| formula | space group | system | method | remark | result |
|---|---|---|---|---|---|
| Ba2IrO6 | P63mc | neutral Ir vacancy, 54-atom cell | r²SCAN+SOC | - | DOS near E_F (about ±0.4 eV) 0.481 states/eV per atom |
| tetragonal RuNbO₄ | P4̄2₁m | (100) facet, 4.8 Å film | r²SCAN+D3(BJ) | - | DOS near E_F (about ±0.2 eV) 0.159 states/eV per atom |
| Zr3TaC2N2 | R-3m | - | HSE06 hybrid DFT | - | computed E_gap 0.00 eV |
| cubic Pd₃Al | Pm3̄m | - | DFT (PBEsol) | - | atomic volume 14.3 Å^3/atom |
| Y8Te | P-62m | neutral Te interstitial, 27-atom cell | DFT-LDA | - | DOS near E_F (about ±0.4 eV) 1.236 states/eV per atom |
| hexagonal Au₂Cu | P6̄2m | neutral copper monovacancy (VCu) (site 2 of 2), 27-atom cell | DFT-LDA | - | DOS near E_F (about ±0.4 eV) 0.308 states/eV per atom |
| hexagonal TaWC₂ | P6̄m2 | (112̄0) facet, 5.9 Å film | HSEsol | - | DOS near E_F (about ±0.2 eV) 0.459 states/eV per atom |
| tetragonal CrTi₂ZrN₄ | I4/mmm | neutral zirconium monovacancy (VZr), 32-atom cell | r2SCAN meta-GGA | doubtful | net magnetic moment of the simulation cell (spin only) 10.26 μ_B |